[r²SCAN+rVV10//rev-vdW-DF2] RuO₄(ads) on O-precovered Ru(0001) with an O areal density of 9.8 × 10^14 cm⁻², supercell area of 1.02 nm² (remark: the same calculation in rev-vdW-DF2 missed its lab check on clean surfaces; an adsorbed state may be short-lived; it may split as it lands; a ligand has nearly left the adsorbed molecule; it binds differently on the clean surface): change in adsorbate binding energy from the clean surface (positive = weakened, negative = strengthened) = 2.44 eV
[RPBE//rev-vdW-DF2] MoO2Br2 adsorbed on Mo(110) precovered with 5.3 Br per nm², 1.12 nm² cell (remark: the same calculation in rev-vdW-DF2 missed its lab check on clean surfaces; the layer rearranges into a higher form than its reference, and a lower one may exist; it may split as it lands): change in adsorbate binding energy from the clean surface (positive = weakened, negative = strengthened) = 2.42 eV